DFT results

Formula; Symmetry; System; Functional; Result
B₄P₃Sb; Amm2; +1.5% uniaxial strain along [001]; HSEsol; calculated band gap 0.89 eV
BaAg₂TiF₈; P2/m; at 2 GPa; HSE06 hybrid DFT; calculated smallest direct gap 3.695 eV
BaIr₂Cu; R3m; -2.4% biaxial strain in the (0001) plane; r2SCAN meta-GGA; "lattice constant a 4.255 Å; lattice constant c 16.74 Å; density 11.11 g/cm³; mean distance to the nearest neighbour 2.644 Å; shortest distance from Ir to its first shell of neighbours 2.461 Å; longest distance from Ir to its first shell of neighbours 2.557 Å"
Ba₂SrSb₂; P-3m1; on the lattice of Ba2SrBi2; HSE06 hybrid DFT; calculated band gap 0.87 eV
CaMgS₂; P4/mmm; +3.6% biaxial strain in the (001) plane; PET-MAD-S 1.6 (machine-learned potential); volume 21.8 Å³/atom
RuRh₃; I4/mmm; -; r2SCAN meta-GGA; formation energy 0.03 eV/atom
SrCd3C4N8; R-3m; -; DFT (PBEsol); volume 13.9 Å³/atom
1T-TaS2; P-3m1; -; DFT-LDA; lowest optical phonon at the zone centre (negative if imaginary) 235.1 cm⁻¹